Computed values

HSE predicts that the (10-10) surface of ScRh4Ga3 in R-3m, no. 166 (5.0 Å film) has a DOS within ~0.2 eV of EF of 0.387 states/eV per atom.
r²SCAN gives W_Ta in TiTaRuCo in Pmmm, no. 47 (1 in 8) an a of 3.061 Å, a b-axis length of 4.345 Å, a unit cell dimension c of 4.381 Å, a mean dopant–neighbour distance over the 8 closest atoms of 2.654 Å and a relative change in volume per atom of -0.455 %.
GGA-PBEsol predicts that Ti2Rh2Ni2GaAl in P-4m2, no. 115 has a DOS within ~0.4 eV of EF of 0.851 states/eV per atom.
r²SCAN gives Zn3HgSe4 in Cm a compression modulus of 60 GPa.
HSE gives Al8C2S5O3 in P1, no. 1 (remark: doubtful: the cell and its end members may not have kept one structure) an energy of mixing ΔE_mix (reference states: Al4CO4 and Al4CS4, both in space group Cmc21) of 80.88 meV/atom.
PET-MAD-S 1.6 (machine-learned potential) gives Ti2PtPdGa2 in P-6m2, no. 187 an elastic constant C44 of 37.59 GPa and a Poisson's ratio (Hill) of 0.340.
PET-OMat-S (machine-learned potential) gives TlGeVCl6 in P312, no. 149 an elastic constant C44 of 6.12 GPa and a Poisson's ratio (Hill) of 0.345.
HSE predicts that the (100) surface of KNaGdTaO5 in P4/nmm, no. 129 (11.3 Å film) (remark: doubtful: it includes the strain energy of another functional's geometry) has a surface energy γ of 0.7 J m⁻².
HISS gives LaCN2F in P21/m a calculated minimum vertical band gap of 5.035 eV.
DFT-LDA gives the (101) surface of PtAl4Ge in P4/mmm, no. 123 (3.4 Å film) (remark: doubtful: it includes the strain energy of another functional's geometry) a surface energy γ of 1.1 J m⁻².
rev-vdW-DF2 predicts that the (100) surface of W2B3 in Imm2, no. 44 (12.1 Å film) has a DOS within ~0.2 eV of EF of 0.257 states/eV per atom.
SOGGA gives W_As (3-fold site) in As2Se3 in C2/m, no. 12 (1 in 12) (remark: doubtful: the moment doesn't fit the electron count, so bands are partly filled on this k-mesh) a calculated largest eigenvalue gap in the neighborhood of the Fermi level of 0.340 eV and a calculated highest occupied to lowest unoccupied eigenvalue gap of 0.000 eV. As measured, undoped As2Se3 (amorphous) has an optical gap of 1.73 eV (300 K, bulk glass).
HSE gives V_Sb^0 in La2YSb2 in P4/mbm, no. 127 (30-atom cell) a DOS within ~0.4 eV of EF of 0.784 states/eV per atom.
HSE gives the (110) surface of TaMn in Pm-3m (6.4 Å film) a DOS within ~0.2 eV of EF of 0.553 states/eV per atom, a spin polarization ratio near the Fermi energy of -28.05 % and a maximum local spin moment of 3.401 Bohr magnetons.
PBEsol+SOC predicts that EuH2 in Pnma has a net magnetization of 2.3 μB/atom.
HSE gives V_Cr^0 in YCrO4F in C2/m, no. 12 (28-atom cell, from the pure elements) (remark: doubtful) a defect formation energy of 9.2 eV.